Computed values

We ran r2SCAN on a Zn atom (with a share of the trapped electrons; neighbours O at 1.92, 2.09 and 2.11 Å; nearest metal Ga at 2.44 Å; 1.77 Å from the defect) at an O vacancy (charge 0; the missing O was bonded to 1 Ga and 2 Zn; nearest metals Ga at 1.4 Å, Zn at 1.8 Å, Zn at 1.9 Å, Ga at 2.9 Å and Ga at 3.0 Å) in amorphous InGaZnO4 (cooled at 3 K/ps) (remark: such values missed their lab check; a learned potential made the glass) and found that its ⁶⁷Zn NQCC (C_Q) is -17.4 MHz and its asymmetry parameter η of the electric field gradient tensor is 0.28.